Calculated properties

1. NbRuCo4 in F-43m, #216, Cu_Co center, 1 of 16 replaced: N12 near-Fermi-level density of states (DOS, window half-width ≈ 0.4 eV) 1.440 states/eV per atom, spin polarization near the Fermi level -40.29 %, net spin magnetisation per cell 20.91 Bohr magnetons, maximum local spin moment 1.312 Bohr magnetons
2. RbCu4Se3 in P4/mmm, #123, Zn_Cu center, 1 of 16 replaced: DFT (r2SCAN) near-Fermi-level density of states (DOS, window half-width ≈ 0.4 eV) 0.406 states/eV per atom
3. TaNb2MoS8 in Cm, neutral Ta interstitial, 24-atom cell: vdW-DF2 (remark: doubtful: the cells may differ in a second way, such as a distortion that only some of them made, so their differences needn't come from the stated change) near-Fermi-level density of states (DOS, window half-width ≈ 0.4 eV) 0.431 states/eV per atom
4. HfTaMn2 in Fm-3m, #225: hybrid DFT (HSE06) near-Fermi-level density of states (DOS, window half-width ≈ 0.4 eV) 0.544 states/eV per atom, spin polarization near the Fermi level -60.15 %, maximum local spin moment 0.640 Bohr magnetons